DFT results

Formula, Space group, Case, Theory, Remark, r2SCAN E_act for surface dissociation of NH3 (gas-phase initial state) [eV]
ZrCuSi2, P4/nmm, (111) surface plane, r2SCAN, "on (111), with the saddle 0.08 eV below the gas", 0.00